Compound	Case	Functional	Remark	Result
hydroxylated α-Al2O3(0001), with 15.3 bridging OH per nm²	ordered monolayer of the silanetriol C11H24O3Si (O-H* + R-Si(OH)3 → O-Si(OH)2R* + H2O, R = undec-10-enyl), 5.11 molecules per nm², 1 per cell	rev-vdW-DF2	the silanes aren't cross-linked	number of gauche torsions along the tails, Ng 0 per cell; mean count of surface attachment bonds 1 per molecule; Si_ads–O_surf bond distance 1.66 Å
rutile TiO₂, clean (110) surface	ordered monolayer of the alcohol C18H38O (R-OH → RO* + H*, R = octadecyl, H* on a surface anion), 3.49 molecules per nm², 2 per cell	rev-vdW-DF2	sensitive to the slab's thickness; protons moved, so the layer isn't quite the equation's product	number of gauche torsions along the tails, Ng 0 per cell; mean count of surface attachment bonds 1 per molecule; average O–Ti bond length (molecule–surface) 2.08 Å
bare NiAl(110)	ordered monolayer of the phosphonic acid C11H23O3P (R-PO(OH)2 → RPO3H* + ½ H2, R = undec-10-enyl), 4.33 molecules per nm², 1 per cell	rev-vdW-DF2	-	number of gauche torsions along the tails, Ng 0 per cell; mean count of surface attachment bonds 2 per molecule; average O–Al bond length (molecule–surface) 1.90 Å
bare Rh(111) surface	ordered monolayer of the thiol C11H22S (R-SH → RS* + ½ H2, R = undec-10-enyl), 4.02 molecules per nm², 1 per cell	rev-vdW-DF2	-	number of gauche torsions along the tails, Ng 0 per cell; mean count of surface attachment bonds 3 per molecule; average S–Rh bond length (molecule–surface) 2.51 Å